* cubic diamond (carbon), substitutional Pt atom (Pt_C), total spin moment of 0 μB in the +2 charge state and 1 μB in the +1 charge state: HISS (remark: this method missed its lab check) trap level Et − Ev (2+/+) 1.38 eV, trap depth Ec − Et (2+/+) 4.64 eV